Q: What does r2SCAN+rVV10 give for NaBBr4 in I-42m?
A: The calculated density is 3.60 g/cm^3, the signed distance to the hull of all other phases (positive above) is 21 meV/atom and the cohesion energy is 3.18 eV atom⁻¹.

Q: What does r2SCAN meta-GGA give for Na₃SbAs₂F₁₈ in No. 147?
A: The calculated density is 3.35 g/cm^3, the signed distance to the hull of all other phases (positive above) is 0 meV/atom and the cohesion energy is 3.77 eV atom⁻¹.

Q: What does r2SCAN meta-GGA give for PtSr₂As in No. 225?
A: The calculated density is 7.13 g/cm^3, the signed distance to the hull of all other phases (positive above) is 300 meV/atom, the cohesion energy is 3.93 eV atom⁻¹ and the density of states at the Fermi level is 0.81 per eV per atom.

Task: estimate the r2SCAN+rVV10 result for SnBrCl in No. 62.
Answer: calculated density 4.56 g/cm^3, signed distance to the hull of all other phases (positive above) -13 meV/atom and cohesion energy 3.12 eV atom⁻¹